1. Ta3Pd7Au2 in I4/mmm, neutral Ta vacancy (next to 12 Pd), 24-atom cell: BEEF-vdW density of states within about 0.4 eV of the Fermi energy 0.557 states/eV per atom
2. VSnGe in P3212: BLYP density of states within about 0.4 eV of the Fermi energy 0.649 states/eV per atom, spin polarisation in the vicinity of the Fermi level 7.20 %, max. atomic spin moment m_s 0.323 μ_B
3. W2Ir9Pt in P4/mmm: DFT-r2SCAN density of states within about 0.4 eV of the Fermi energy 0.609 states/eV per atom
4. SrNiSi in P2_13: HSEsol density of states within about 0.4 eV of the Fermi energy 0.211 states/eV per atom
5. L12 NbRu3 in Pm-3m, Cd substituting for Nb, 1 in 8: TM density of states within about 0.4 eV of the Fermi energy 1.168 states/eV per atom
6. eta-carbide-type Ti3Cu3O: DFT-HSE06 density of states within about 0.4 eV of the Fermi energy 0.608 states/eV per atom
7. V in Im-3m, Lu(V) defect, on 1 of 32 sublattice sites: optB88-vdW density of states within about 0.4 eV of the Fermi energy 1.606 states/eV per atom
8. Mg6YAg4 in P-6m2, Li substituting for Mg (4-fold site), 1 in 18: DFT (LDA) density of states within about 0.4 eV of the Fermi energy 0.432 states/eV per atom
9. HfPt9Zn2 in P4/mmm, neutral Va(Pt) defect (site 4 of 4), cell size N_atoms = 24: r2SCAN+SOC density of states within about 0.4 eV of the Fermi energy 0.659 states/eV per atom
10. IrCoSi in P4/nmm: rVV10 density of states within about 0.4 eV of the Fermi energy 1.112 states/eV per atom
11. Y3NiIn2Ga3 in P31m, Zn(Ga) defect, on 1 of 9 sublattice sites: DFT-HSE06 density of states within about 0.4 eV of the Fermi energy 0.277 states/eV per atom
12. ZrPtIn5 in P4/mmm, Fe(Pt) defect, on 1 of 4 sublattice sites: r2SCAN+rVV10 density of states within about 0.4 eV of the Fermi energy 0.435 states/eV per atom, spin polarisation in the vicinity of the Fermi level -5.65 %, max. atomic spin moment m_s 2.272 μ_B